Calculated properties

compound; theory; remark; electronic reaction energy [eV]; reaction free energy with each gas at 1 bar (200 °C) [eV]; reaction free energy with each gas at 1 bar (300 °C) [eV]; reaction free energy with each gas at 1 bar (400 °C) [eV]
the reaction WOCl4(g) + CH3OH(g) → W(s) + CO(g) + 1/2 O2(g) + 4 HCl(g); RPBE//rev-vdW-DF2; this method missed its lab check, putting depositions too far uphill; 5.01; 2.30; 1.83; 1.36